| Formula | Space group | Method | Result |
|---|---|---|---|
| Ti3InGa2 | P4/mmm | r²SCAN | interband contribution to ε$_{2}$ at 0.5 eV 34; interband contribution to ε$_{2}$ at 0.75 eV 28; interband contribution to ε$_{2}$ at 1 eV 25; interband contribution to ε$_{2}$ at 1.25 eV 26; interband contribution to ε$_{2}$ at 1.5 eV 20; interband contribution to ε$_{2}$ at 2 eV 17 |
| hexagonal Ba$_{2}$RhCu | P6$_{3}$/mmc | r2SCAN+rVV10 | product of resistivity and electron mean free path along the least favourable axis 67.7 ×10⁻¹⁶ Ω m² |
| diaspore-type GaO(OH) | - | r²SCAN | electron effective mass 0.32 m₀ |
| trigonal EuAg$_{2}$Te$_{2}$ | P-3m1 | r2SCAN+rVV10 | volume 28 Å³ per atom |
| orthorhombic Y$_{4}$TiSi$_{2}$O$_{9}$F$_{6}$ | Cmcm | r2SCAN shifted to the HSE06 gap | n$_{a}$(589 nm) 1.76; n$_{b}$(589 nm) 1.74; n$_{c}$(589 nm) 1.75 |
| Ag3Ga4 | C2/m | r²SCAN | formation energy from the elements 0.1 eV atom⁻¹ |
| C4H10N3O5P | P-1 | r2SCAN+rVV10 | electron density-of-states effective mass 5.8 m₀; effective DOS N$_{c}$ (T = 300 K) 3.5e+20 cm^-3; energy distance from the lowest conduction band to the next 0.34 eV; effective mass of a hole (m*$_{h}$) 31 m₀; density-of-states mass m$_{d}$* for holes 20 m₀; valence-band effective DOS at 300 K 2.2e+21 cm^-3 |
| InSbS4 | Imma | r2SCAN shifted to the HSE06 gap | n(0) 2.61; electronic contribution to the dielectric constant 6.81; RI at 589 nm 2.86; long-wavelength birefringence 0.106; birefringence at a wavelength of 589 nm 0.165; E$_{onset}$ (direct absorption, α = 1/μm) 1.83 eV |